chalcopyrite AgInSe2 (I-42d), (110) surface, 6.6 Å film; PET-MAD-S 1.6+D3(BJ) (machine-learned potential); surface energy: 0.5 J/m2
Ir4 Mo2 Nb1 Si4 Ta1 (Pm); DFT (PBEsol); formation energy: -0.7 eV/atom
C4 Si3 Ti1 (P3m1), Sb substitutional on Si (Sb_Si) (site 1 of 3), 1 in 12; DFT (PBE) (remark: doubtful); substitution energy: 3.3 eV
Al1 Ga2 In1 O6 (Cm), neutral vacancy on the Ga sublattice (V_Ga) (site 1 of 2), 30-atom cell; DFT (PBE); calculated widest gap near the Fermi level: 1.933 eV; calculated gap between filled and empty levels: 0.098 eV
Ti3MoSi8 (C2), Hf substituting for Ti (site 2 of 2), 1 in 15; DFT (PBE); lattice constant a: 7.989 Å; lattice constant b: 13.60 Å; lattice constant c: 3.544 Å; mean distance from the doped site to its 10 nearest neighbours: 2.729 Å; change in volume per atom: 0.822 %
Ag1 Co1 (11-20) (R-3m), 6.8 Å film; EAM (force field); surface energy: 1.3 J/m2
Al1 N4 Sc1 Y2 (R-3m), neutral vacancy on the Y sublattice (V_Y), 32-atom cell; DFT (PBE) (remark: doubtful: the moment doesn't fit the electron count, so bands are partly filled on this k-mesh); net spin moment of the cell: 1.138 μB; largest spin moment on one atom: 0.136 μB
SrCl2, (010) film, about 13 Å thick, with Br for the outermost Cl; revPBE+D3(BJ); ionization energy: 7.1 eV
cubic perovskite CsCaF3 (Pm-3m), neutral vacancy on the Ca sublattice (V_Ca), 35-atom cell; DFT (PBEsol); mean outward shift of the defect site's first shell of neighbours: 0.151 Å; largest shift of a host atom: 0.278 Å
Al1 As1 Ga4 P4 (Cm), neutral As-on-P antisite (As_P) (site 1 of 4), 30-atom cell, from the pure elements; DFT (r2SCAN); formation energy: 0.2 eV
Ga1 O3 Sc1 (R3c); MACE-MPA-0+D3(BJ) (machine-learned potential); bulk modulus: 179 GPa
Ga1 In1 S1 Se1 (R3m); PBE0@PBE; calculated smallest direct gap: 1.673 eV